DFT results

Formula	Symmetry	Case	Functional	Remark	A_iso(¹¹⁵In) [MHz]	Anisotropic ¹¹⁵In hyperfine interaction constant b (A∥ = a + 2b) [MHz]
bixbyite In2O3	Ia-3	Hf on In's site next to Zn on In's site, charge +1, spin 1/2, on the In site with 6 O at a mean 2.19 Å and the In site with 6 O at a mean 2.19 Å, about C1 symmetry, nucleus: In with 6 O at 2.12 to 2.34 Å, 4.77 Å from the atom with the most spin	DD-PBE0 on HSE06 geometries	a lower, rearranged state exists; the isotropic part lacks core polarization	-141	2.75